Mn substituting for Ru at the Σ3 (111)[1-10] symmetric tilt grain boundary in CsCl-type RuAl, 1.62 solute atoms per nm² by RPBE (remark: not checked against measurements) → E_seg at the most stable site vs. the same site type in bulk RuAl (negative if bound) -0.17 eV